| formula | symmetry | case | theory | remark | result |
|---|---|---|---|---|---|
| the aqueous equilibrium [Ca(H2O)8]²⁺ + HO2⁻ ⇌ [Ca(HO2)(H2O)6]⁺ + 2 H2O | - | ligand, in any protonation state: peroxide | ωB97M-V/SMD//B3LYP-D4 with 12 explicit outer waters | this method missed its lab check; the method's mean absolute error on like measurements is 1.8 log units | log10 of the stability constant at 25 °C 3.9; standard reaction Gibbs energy at 25 °C -22.0 kJ/mol |
| Al₂SiO₅ (amorphous) | - | reaction Si-O + HF → Si-F + H-O of one molecule with one Si-O bond, mean value for 3 representative bonds | r2SCAN on r2SCAN+rVV10 geometries | the same calculation in r2SCAN+rVV10 missed its lab check on reaction energies; a learned potential made the glass; the search is unsure in glasses with a metal; at some sites it includes a lasting rearrangement of the glass | ΔE_rxn (vs. free molecule + empty glass, negative = favourable) 0.12 eV |
| free-standing pristine monolayer 1H-MoS2, at 4% biaxial tension | - | - | r2SCAN+rVV10 | - | highest occupied level relative to vacuum -5.91 eV; absolute LUMO level on the vacuum scale -5.02 eV |
| 4H-SiC | P6₃mc | As substitutional on Si complexed with an interstitial H atom, 4H polytype, charge +1, spin 1/2, on the quasi-cubic site of Si, about Cs symmetry, nucleus: Si with 4 C at 1.87 Å and 1 H at 1.94 Å, 3.26 Å from the atom with the most spin | r2SCAN on HSE06 geometries | this charge is never the stable one; the isotropic part lacks core polarization | isotropic hyperfine constant a(²⁹Si) -44.6 MHz; anisotropic ²⁹Si hyperfine constant b (A∥ = a + 2b) -2.86 MHz |
| one added water molecule (whole or as two hydroxyls) in amorphous In-Zn oxide (In:Zn = 1:3) | - | mean over sites beside voids, Fermi level at the conduction band minimum, against water vapour | HSE06 (relaxed in HSE06) | a learned potential made the glass; not checked against measurements, and a related check on crystals missed; without dispersion; the sites that gave a value needn't be typical | formation energy (charge 0, as a whole molecule) -0.27 eV |
| isolated slab with 8 metal-atom layers built from bulk ferroelectric Pca21 Hf₀.₅Zr₀.₅O₂ in the (011) orientation | - | 1 HF adsorbed for every 37 Å² of each face, alternately stacked Hf and Zr planes, polar direction parallel to c | r2SCAN on r2SCAN+rVV10 geometries | not checked against measurements; it may have no barrier to the lower form; sensitive to the arrangement of H; only metastable | E_vac(P+ face) − E_vac(P− face) -1.93 eV |
| Ta | Im3̄m | Ta-site In at the energy barrier top for 1/2[11̄1] shear on (110) | DFT-r2SCAN | not checked against measurements | segregation energy at the site closest to the fault plane (negative = bound) 0.016 eV; change in fault energy per 1% of sites, estimated for a dilute random solid solution 9.6 mJ/m² |
| Sn(C₃H₄N₂)(OH)(H₂O)⁺ (aq) | - | distorted trigonal pyramidal, singlet, ligand bound by 1 ring N, protonated at ring N; ligand, in any protonation state: imidazole | ωB97M-V/SMD//B3LYP-D4 with no outer waters | - | intrinsic atomic orbital (IAO) charge of the Sn atom 1.14 e; intrinsic atomic orbital charge on the imidazole ligand 0.29 e; intrinsic atomic orbital (IAO) charge of the hydroxo ligand -0.59 e; sum of IAO atomic charges over the coordinated water molecule 0.16 e; q_IAO(most positive H) 0.437 e |
| atomic F adsorbed on Ni-terminated δ-Ni2Si(100) (axes b < a < c) | - | - | detailed balance with unit sticking on rev-vdW-DF2 | this method missed its lab check on binding energies | log10 of the rate constant for desorption in s⁻¹ at 200 °C -35.3; log10 of the rate constant for desorption in s⁻¹ at 300 °C -26.7; log10 of the rate constant for desorption in s⁻¹ at 400 °C -20.6 |
| BH3 adsorbed on fluorinated monoclinic HfO2(-111), with 18.3 F per nm² | - | coverage 0.76 per nm², intact | r2SCAN+rVV10 | not checked against measurements; the surface is metastable, as it has a lower form | E_ads (vs. ½ B₂H₆) 0.26 eV |
| amorphous ternary oxide containing indium and zinc in a mole ratio of 1 to 1 | - | O atom (bonded to 1 In and 2 Zn; 2.94 Å from the defect) at interstitial H (charge +1; as a hydroxyl; nearest metals In at 2.6 Å, Zn at 2.6 Å, In at 2.7 Å, In at 2.9 Å and In at 3.0 Å) | LAK on r2SCAN geometries | such values missed their lab check; a learned potential made the glass; includes a lasting rearrangement of the glass | C_Q (e²qQ/h) of ¹⁷O 4.30 MHz |
| the gas-phase reaction MoI4 + NH3 → MoI3(NH2) + HI | - | - | PBE0-D3(BJ) | not checked against measurements | heat of reaction at 298 K (ΔH, negative if exothermic) 63.9 kJ/mol; molar reaction entropy Δ_rS_m at 298 K and 1 bar 27 J/(mol K) |